Computed values

[DFT-r2SCAN] Y3ZnAl2 [P-3m1]: Y-4d N(EF) per eV per Y atom = 0.71, Zn-3d N(EF) per eV per Zn atom = 0.012, Al-3p N(EF) per eV per Al atom = 0.18
[r²SCAN+rVV10] MnGaAlSe4 [I-4, tetragonal]: Al–Se nearest-neighbor distance = 2.40 Å, Ga–Se nearest-neighbor distance = 2.42 Å, Mn–Se nearest-neighbor distance = 2.53 Å